Simulation summary

monoclinic Au-Ag-Cu-In compound AuAgCuIn3 (C2/m, monoclinic), neutral point defect Vac_Cu, 36-atom cell, from the pure elements | r²SCAN+rVV10 | E_f: 0.2 eV
orthorhombic Sr-Ga-Bi compound SrGaBi (Pnma, orthorhombic) | r2SCAN | a-axis lattice constant: 8.496 Å | lattice parameter b: 4.897 Å | c lattice constant: 9.333 Å
monoclinic Sr-Mg-Zn compound Sr3Mg2Zn7 (C2/m, monoclinic) | PET-OMAD-S (machine-learned potential) | minimum optical phonon frequency ω_min at the Γ point (imaginary modes negative): 52.42 cm⁻¹
tetragonal Mn-Au-Ag compound MnAu4Ag (P4/mmm, tetragonal), (110)-oriented surface, 9.5 Å film | HSEsol (remark: not the ground state) | net magnetic moment μ: 0.8 μB/atom
tetragonal niobium molybdenum oxide (NbMoO4) (I-4m2, tetragonal), neutral point defect Vac_Nb, 30-atom cell, from the pure elements | HSE06 (remark: doubtful: it includes the strain energy of another functional's geometry) | E_f: 3.5 eV
cubic Cs2UBr6 (dicesium uranium hexabromide) (Fm-3m, cubic) | HSE06 | largest local spin magnetic moment μ_spin: 1.949 μ_B
orthorhombic Cu-In-Sn compound Cu2InSn (Pmmn, orthorhombic), (100)-oriented surface, 6.1 Å film | SevenNet-l3i5 (machine-learned potential) | surface energy σ: 0.7 J/m²
Zr3TiS4Se4 (Cm) | r²SCAN+D3(BJ)-ATM (remark: doubtful) | electron band mass: 0.81 m₀
CoSe (cobalt monoselenide), point defect As_Se in a sheet, 1 in 18 | r2SCAN | a-axis lattice constant: 3.702 Å | distance between the outermost atomic planes: 3.055 Å | mean distance between the dopant and its 4 nearest neighbours: 2.260 Å | relative variation of the area per atom: -0.231 %
tetragonal Mg-Sc-Mn compound MgSc2Mn (P4/mmm, tetragonal), (110)-oriented surface, 8.9 Å film | PBEsol+DMFT | maximum dynamically screened moment of a d shell in the paramagnetic state: 2.428 μ_B | largest instantaneous d-electron local moment: 2.881 μ_B
orthorhombic potassium sodium palladium selenide (KNaPdSe2) (Cmc21, orthorhombic), point defect Al_Pd, 1 in 6 | PET-OMat-S (machine-learned potential) | substitution energy: -0.3 eV
orthorhombic Y-Ir-Ga compound YIrGa (Pnma, orthorhombic), (001)-oriented surface, 7.7 Å film | HSE03 | theoretical band-gap energy: 0.0 eV
monoclinic yttrium gallium nitride (Y7Ga3N2) (P2/m, monoclinic), point defect Sn_Ga (16-fold site), 1 in 6 | r²SCAN+D3(BJ)-ATM+SOC (remark: doubtful: it includes the strain energy of another functional's geometry) | substitution energy: -0.7 eV
Y4Al2O (I4/mmm), (100) surface, 4.5 Å film | r²SCAN+rVV10 | surface energy σ: 1.2 J/m²
monoclinic KLiTiCrSe4 (P2/m, monoclinic) | SevenNet-0 (machine-learned potential) | volume per atom: 22 A^3/atom
L21 ScPt2In, (110)-oriented surface, 9.2 Å film | r2SCAN | average distance from each atom to its closest neighbor: 2.738 Å | z_max − z_min of the slab's atomic positions: 7.402 Å | min. internuclear distance: 2.677 Å